We ran r2SCAN on an O atom (bonded to 2 In and 1 Ga; to 3 In without the defect; 3.06 Å from the defect) at an O vacancy holding one H (charge -1; as H on metal; the missing O was bonded to 2 In, 1 Ga and 1 Zn; nearest metals Ga at 1.8 Å, Zn at 1.9 Å, In at 2.3 Å, In at 3.5 Å and In at 3.6 Å) in melt-quenched amorphous InGaZnO$_{4}$ (quench rate 270 K/ps) (remark: such values missed their lab check; a learned potential made the glass; metals trap two of the electrons, and in HSE06 such forms are almost never as stable as charge +1; includes a lasting rearrangement of the glass) and found that its ¹⁷O quadrupole coupling C_Q (eQV_zz/h) is 3.64 MHz and its EFG tensor asymmetry is 0.14.